DFT results

According to PBEsol on rescaled r2SCAN geometries, S at an interstitial site in trigonal Ta₂N in P3̄1m, trigonal (alternative low-energy S site with 6 Ta + 1 N neighbours, host N atoms pushed off their lattice sites, 2.07 Å from the closest ideal Ta site) (remark: not checked against measurements; the lowest interstitial has a host atom off its site, which may take a high barrier to reach) has a ZPE-uncorrected site energy measured from the r2SCAN-preferred sulfur site (coordination of 6 Ta and 1 N, host nitrogen displaced off the lattice sites) of 0.04 eV.

At the r2SCAN+rVV10 on rescaled r2SCAN geometries level, Ar at an interstitial site in cubic Ni₃Si in Pm3̄m, cubic (other low-energy position, Ar in place of a host Si pushed off-site, Ar neighbors Ni ×10 and Si ×2, Ar offset 0.53 Å from the nearest regular Si lattice site) (remark: not checked against measurements; the lowest interstitial has a host atom off its site, which may take a high barrier to reach; the small cell strains the interstitial, raising its energy) shows an energy above the r2SCAN most stable configuration, Ar neighboured by 11 Ni and 1 Si with one Si atom shifted from its own site to an Ni site and host Ni displaced, ZPE not included of 0.07 eV.

At the RPBE on rescaled r2SCAN geometries level, N at an interstitial site in cubic PtAl₂ in Fm3̄m, cubic (non-ground-state low-energy site, N with CN 4 (Al), host Pt off-site, d = 0.94 Å from nearest ideal Pt site) (remark: not checked against measurements; the lowest interstitial has a host atom off its site, which may take a high barrier to reach) shows an energy relative to r2SCAN's most stable site (N next to 4 Al, host Pt displaced off the lattice sites), without zero-point energy of 0.05 eV.

At the PBEsol on rescaled r2SCAN geometries level, interstitial C in V2N in P-31m (another low site, C takes a site of N and pushes that atom out, C next to 6 V, host N displaced off the lattice sites, 0.01 Å from the nearest ideal N site) (remark: not checked against measurements; the lowest interstitial has a host atom off its site, which may take a high barrier to reach) shows a ZPE-uncorrected site energy measured from the r2SCAN-preferred carbon site (coordination of 6 V and 1 N, host nitrogen displaced off the lattice sites) of 0.08 eV.